Calculated properties

crystal  method  result
oxygen on two atomic layers of rhodium supported on the (0001) face of osmium  r²SCAN (our DFT code, free layers: 2, k points: 12, layers: 6)  O adatom adsorption energy (1/4 ML) -2.46 eV; O adsorption energy (θ = 1/4 → 1/2 ML) -1.76 eV
oxygen on a monolayer of Tc on Au(111) at -0.5% strain  PET-MAD (a learned potential)  O adatom adsorption energy (1/4 ML) -5.93 eV; O adsorption energy (θ = 1/4 → 1/2 ML) -4.33 eV; adsorption energy E_ads of the O added between 1/2 and 1 ML -3.92 eV; ν_⊥(O) at 1/4 ML 558 cm^-1
O on Ru(0001) under +3.6% strain  the mean of r²SCAN and BEEF-vdW  O adatom adsorption energy (1/4 ML) -3.09 eV; energy to exchange the top two layers with adsorbed oxygen 0.00 eV per atom
-3%-strained Re(1 ML)/W(110) surface with adsorbed oxygen  the mean of r²SCAN and BEEF-vdW  O adatom adsorption energy (1/4 ML) -3.25 eV; O adsorption energy (θ = 1/4 → 1/2 ML) -3.09 eV; adsorption energy E_ads of the O added between 1/2 and 1 ML -2.47 eV; work function at 1/4 ML relative to the clean surface 0.15 eV; ν_⊥(O) at 1/4 ML 526 cm^-1; energy to exchange the top two layers with adsorbed oxygen -0.11 eV per atom
oxygen on a monolayer of Al on Ag on Au(111) at +2% strain  the mean of r²SCAN and BEEF-vdW  O adatom adsorption energy (1/4 ML) -4.44 eV; O adsorption energy (θ = 1/4 → 1/2 ML) -4.59 eV; adsorption energy E_ads of the O added between 1/2 and 1 ML -5.56 eV; energy to exchange the top two layers with adsorbed oxygen 1.8 eV per atom
oxygen on a monolayer of Mo on Pt(111) at +3% strain  r²SCAN (VASP, free layers: 3, layers: 6)  O adatom adsorption energy (1/4 ML) -4.65 eV; ν_⊥(O) at 1/4 ML 495 cm^-1
oxygen on a monolayer of V on Mo(110)  BEEF-vdW (Quantum ESPRESSO, free layers: 2, k points: 12, layers: 4)  O adatom adsorption energy (1/4 ML) -5.16 eV
O/Al/Ag/Al(111) at +2% strain  r²SCAN (VASP)  O adatom adsorption energy (1/4 ML) -4.30 eV; O adsorption energy (θ = 1/4 → 1/2 ML) -4.78 eV
monolayer Pd/Ir(111) surface with adsorbed oxygen  the mean of r²SCAN and BEEF-vdW  O adatom adsorption energy (1/4 ML) -1.03 eV; O adsorption energy (θ = 1/4 → 1/2 ML) -0.34 eV; work function at 1/4 ML relative to the clean surface 0.84 eV; ν_⊥(O) at 1/4 ML 460 cm^-1; energy to exchange the top two layers with adsorbed oxygen 0.035 eV per atom
O on Ni(111) under +1.5% strain  the mean of r²SCAN and BEEF-vdW  O adatom adsorption energy (1/4 ML) -2.45 eV; work function at 1/4 ML relative to the clean surface 0.92 eV; energy to exchange the top two layers with adsorbed oxygen 0.00 eV per atom
O on Re(0001) under +2% strain  r²SCAN (VASP, free layers: 3, k points: 12, layers: 7)  O adatom adsorption energy (1/4 ML) -3.89 eV; O adsorption energy (θ = 1/4 → 1/2 ML) -3.78 eV
-3.5%-strained Co(1 ML)/Ni(111) surface with adsorbed oxygen  the mean of r²SCAN and BEEF-vdW  O adatom adsorption energy (1/4 ML) -2.39 eV; work function at 1/4 ML relative to the clean surface 0.77 eV; energy to exchange the top two layers with adsorbed oxygen 0.094 eV per atom